## AuAl2 (Fm-3m)
r²SCAN results
mean Bader charge on gold: -3.81 e
mean Bader charge on aluminum: 1.90 e